According to r2SCAN meta-GGA, orthorhombic K2Se3 (P21212) (no spin) has an energy of formation of -0.9 eV per atom. At the GGA-PBE level, orthorhombic SrCa3Cu (Cmcm) shows an energy of formation of -0.1 eV per atom. At the r²SCAN+rVV10 level, TlSbAs2O6 (P-3m1) shows an energy of formation of -1.3 eV per atom. According to r2SCAN meta-GGA, cubic KMgCl3 has an energy of formation of -2.2 eV per atom. At the r2SCAN meta-GGA level, trigonal IrSeBr (P-3m1) shows an energy of formation of -0.4 eV per atom. At the r2SCAN meta-GGA level, monoclinic HgSc2F8 (C2/m) shows an energy of formation of -3.5 eV per atom. At the GGA-PBE level, SrZn2 (Imma) shows an energy of formation of -0.2 eV per atom. At the r²SCAN+rVV10 level, triclinic PtTe2I6 (P-1) shows an energy of formation of -0.2 eV per atom.